First-principles data

wurtzite ZnO (P63mc), B on O's site, charge +3, B relaxed off the site, like an interstitial beside a vacancy, no free-carrier scattering, 1e20 defects/cm³, 300 K, relaxation-time approximation / PBEsol (partly with r2SCAN force constants) + T-matrix and Boltzmann transport (remark: the same calculation in r2SCAN missed its lab check on dopants that give free carriers; the defect's scattering is probably a little low; from a small supercell, whose images affect the defect strongly; the force constants are rough) / cut-off frequency below which phonon modes account for 50% of the lattice heat conduction: 1.5 THz / phonon mean free path ℓ at which the normalised accumulated κ is 50%: 82 nm
C (Fd-3m, No. 227), Sr substitutional, RTA at 300 K, q = +1, S = 3/2, n_def = 1×10²⁰ cm⁻³, without phonon–carrier scattering / r2SCAN + T-matrix and Boltzmann transport (remark: this method missed its lab check on dopants that give free carriers; leaves out scattering by the defect's spin or reorientation) / cut-off frequency below which phonon modes account for 50% of the lattice heat conduction: 12 THz / phonon mean free path ℓ at which the normalised accumulated κ is 50%: 130 nm
gallium nitride (GaN), W-for-Ga substitution, RTA at 300 K, q = +1, S = 2/2, n_def = 1×10²⁰ cm⁻³, without phonon–carrier scattering / HSE06 (partly with r2SCAN force constants) + T-matrix and Boltzmann transport (remark: the same calculation in r2SCAN missed its lab check on dopants that give free carriers; the defect's scattering is probably a little low; leaves out scattering by the defect's spin or reorientation; from a small supercell, whose images affect the defect strongly) / cut-off frequency below which phonon modes account for 50% of the lattice heat conduction: 2.1 THz / phonon mean free path ℓ at which the normalised accumulated κ is 50%: 200 nm
BN (F-43m), interstitial Cl, charge +1, no free-carrier scattering, 1e20 defects/cm³, 300 K, relaxation-time approximation / PBEsol (partly with r2SCAN force constants) + T-matrix and Boltzmann transport (remark: the same calculation in r2SCAN missed its lab check on dopants that give free carriers; the defect's scattering is probably a little low; may not be converged in the phonon mesh; from a small supercell, whose images affect the defect strongly; rough, as an atom is too loosely held to be harmonic; rough, as its distortion may be an artifact of one k-point) / cut-off frequency below which phonon modes account for 50% of the lattice heat conduction: 11 THz / phonon mean free path ℓ at which the normalised accumulated κ is 50%: 79 nm
Ge, Te substitutional, defect charge +1, spin moment 1 μB, 1×10²⁰ defects per cm³, 300 K, BTE-RTA, phonon-electron scattering not included / HSE06 (partly with r2SCAN force constants) + T-matrix and Boltzmann transport (remark: the same calculation in r2SCAN missed its lab check on dopants that give free carriers; leaves out scattering by the defect's spin or reorientation; from a small supercell, whose images affect the defect strongly) / cut-off frequency below which phonon modes account for 50% of the lattice heat conduction: 0.98 THz / phonon mean free path ℓ at which the normalised accumulated κ is 50%: 990 nm
4H-SiC (P6_3mc, No. 186), La-for-Si substitution, 4H stacking, cubic-like k site of Si, uncharged, 1 unpaired electron, defect density 1×10²⁰ cm⁻³, at 300 K, within the RTA / r2SCAN + T-matrix and Boltzmann transport (remark: this method missed its lab check; leaves out scattering by the defect's spin or reorientation) / cut-off frequency below which phonon modes account for 50% of the lattice heat conduction: 6.1 THz / phonon mean free path ℓ at which the normalised accumulated κ is 50%: 87 nm
ZnTe (F-43m), P on Zn's site, charge +1, no free-carrier scattering, 1e20 defects/cm³, 300 K, relaxation-time approximation / HSE06 (partly with r2SCAN force constants) + T-matrix and Boltzmann transport (remark: the same calculation in r2SCAN missed its lab check on dopants that give free carriers; the defect's scattering is probably a little low; from a small supercell, whose images affect the defect strongly) / cut-off frequency below which phonon modes account for 50% of the lattice heat conduction: 1.6 THz / phonon mean free path ℓ at which the normalised accumulated κ is 50%: 52 nm
gallium arsenide (GaAs), Au at an interstitial site, q = +1, defect density 1×10²⁰ cm⁻³, RTA at 300 K, without phonon-carrier scattering / HSE06 (partly with r2SCAN force constants) + T-matrix and Boltzmann transport (remark: the same calculation in r2SCAN missed its lab check on dopants that give free carriers; the defect's scattering is probably a little low; rough, as an atom is too loosely held to be harmonic) / cut-off frequency below which phonon modes account for 50% of the lattice heat conduction: 2.0 THz / phonon mean free path ℓ at which the normalised accumulated κ is 50%: 59 nm